Computed values

DFT-PBEsol predicts that S substituting for N (site 2 of 8) in GeSi2N4 [Pm] (1 in 16) (remark: doubtful) has a ΔE_sub of 3.30 eV.